{"compound": "OH-terminated α-cristobalite SiO₂(101) with 4.9 OH nm⁻² as single silanols", "system": "reaction O-H* + BCl3 + MeNH2 → O-BCl2* + MeNH2·HCl (first ligand exchange), computational cell spanning 1.63 nm^2", "method": "r2SCAN+rVV10", "zero-point correction to the co-adsorption energy of both molecules before reaction [eV]": 0.17, "zero-point correction to the reaction energy (from the separated reactants to the separated products) [eV]": 0.00}
{"compound": "hydroxyl-covered β-phase Ga₂O₃(010), terminal OH 5.8 nm⁻², bridging OH 5.8 nm⁻²", "system": "etch step *Ga + *OH + HF(g) + H2O(g) → *Ga-F + H2O(g) + H2O(g) (HF turning OH into H2O, with H2O as the proton's relay), lateral cell size: 1.37 nm²", "method": "r2SCAN+rVV10", "zero-point correction to the co-adsorption energy of both molecules before reaction [eV]": 0.18, "zero-point correction to the reaction energy (from the separated reactants to the separated products) [eV]": 0.00}
{"compound": "4H-SiC(000-1), with one H on each top C atom", "system": "etch step (*Si)3CH + HF(g) + HF(g) → (*Si)3CF + HF(g) + H2(g) (HF replacing H, with a second HF as the proton's relay), 0.98 nm² cell", "method": "r2SCAN+rVV10", "remark": "on the hexagonally stacked one of this polytype's two terraces", "zero-point correction to the co-adsorption energy of both molecules before reaction [eV]": 0.12, "zero-point correction to the reaction energy (from the separated reactants to the separated products) [eV]": -0.20}